When Ba2Y2O5 in C2/m (uniaxial strain ∥ [100]: -3%) is calculated with DFT-r2SCAN, the theoretical smallest direct gap is 3.352 eV.
We ran mTASK on β-Cr2P2O7 (remark: not the ground state) and found that its net magnetic moment is 0.7 μB/atom.